DFT results

Crystal; Space group; System; Functional; Remark; Result; measured
monoclinic SSe₃SnTa; Pm, #6; -; r2SCAN+rVV10; doubtful: it includes the strain energy of another functional's geometry; enthalpy of formation -0.70 eV per atom; -
rhombohedral Pt₃Sn₄; R3̄m, #166; Pb_Sn (7-fold site), dopant: Pb, 6.25%; HSE06 hybrid DFT; -; mean density of states in a window of roughly ±0.4 eV centred on EF 0.276 states/eV per atom; -
monoclinic NbPd₂Pt₄; C2/m, #12; (100) facet, thickness t = 8.7 Å; r2SCAN meta-GGA; -; theoretical energy band gap 0.00 eV; -
orthorhombic Ge₃La₃Pd; Imm2, #44; (010) facet, thickness t = 10.8 Å; r2SCAN meta-GGA; -; surface formation energy 1.31 J m⁻²; -
rhombohedral BiLa₃O₁₂Pb₂Sn₂; R3, #146; -; GGA-PBEsol; -; "calculated density 7.727 g/cm3; ⟨dNN⟩ 2.174 Å; cell parameter a 5.914 Å; c lattice constant 31.28 Å; mean nearest-neighbour (NN) distance of bismuth for a coordination number of 3 2.324 Å; mean nearest-neighbour (NN) distance of lanthanum for a coordination number of 3 2.389 Å"; -
monoclinic Ni₅Pt₄; C2/m, #12; (110) facet, thickness t = 6.7 Å; r2SCAN meta-GGA; -; "⟨dNN⟩ 2.496 Å; film thickness (nucleus to nucleus) 5.589 Å; minimum interatomic distance 2.434 Å"; -
CaPtN; P42/mmc; neutral N interstitial, 24-atom cell; DFT-LDA; -; mean density of states in a window of roughly ±0.4 eV centred on EF 0.337 states/eV per atom; -
Hf5Ga2C3; P-1; neutral Hf vacancy (site 3 of 3), 30-atom cell; r2SCAN meta-GGA; -; mean density of states in a window of roughly ±0.4 eV centred on EF 0.270 states/eV per atom; -
hexagonal O₁₁SrTa₄; P6₃22, #182; Y_Ta (site 1 of 2), substituted fraction x = 1/8; HSE06 hybrid DFT; -; "theoretical widest DOS gap near the Fermi level EF 3.418 eV; theoretical E_LUMO − E_HOMO 1.703 eV; net magnetic moment of the simulation cell (spin only) 2 μB; largest atomic spin magnetic moment 0.750 μB"; -
chalcopyrite As₂SiZn; -; Ni_Zn, substituted fraction x = 1/8; DSH; doubtful; "theoretical widest DOS gap near the Fermi level EF 0.900 eV; theoretical E_LUMO − E_HOMO 0.000 eV"; undoped As2SiZn (chalcopyrite, I-42d): band gap = 1.7 eV (298 K)
tetragonal FeNiSn₂V₂; I4̄2d, #122; (110) facet, thickness t = 4.1 Å; GGA-PBEsol; -; largest atomic spin magnetic moment 1.334 μB; -
Mo4GaGeC2; P-6m2; Si substituting for Ge, 1 in 4; HSE06 hybrid DFT; -; mean density of states in a window of roughly ±0.4 eV centred on EF 0.422 states/eV per atom; -